compound	space group	system	method	result
La4NiSn8	Pmm2	-	r²SCAN+rVV10	B0 61 GPa
tetragonal MnRu4Ga3	No. 139	-	OFR2	formation enthalpy -0.28 eV atom⁻¹
hexagonal MoNiP2	No. 194	(0001) facet	RPBE	non-dissociative H2 adsorption energy with the RPBE functional -0.53 eV
Zr2Tc3Si4	C2/c	-	r2SCAN	B0 205 GPa
cubic Ca6HfO8	No. 225	vacant O site	the study of a defect (r²SCAN, against HSE06's band edges)	oxygen vacancy formation energy (oxygen-poor limit, EF at midgap) 0.00 eV
tetragonal Sr3Ge2O7	No. 139	-	HSE06	calculated smallest direct gap 4.04 eV; calculated Eg^SOC 3.48 eV
orthorhombic Hf3Nb2B6	No. 65	(010) facet	r2SCAN	surface energy per unit area 2.74 J/m²
orthorhombic ZnGeAsP	No. 24	-	HSE06	calculated smallest direct gap 1.74 eV
half-Heusler ScPtSb	-	-	HSE06	calculated band gap 0.94 eV
tetragonal SrTe2	No. 140	-	r²SCAN+rVV10	rigidity modulus 23 GPa; Young's modulus 56 GPa
trigonal CaCu2S2	No. 164	(10-13) facet	r2SCAN	surface energy per unit area 0.50 J/m²
trigonal Zr2TiN3	No. 164	-	r²SCAN, from the Fermi surface	⟨ħω_p⟩ 6.91 eV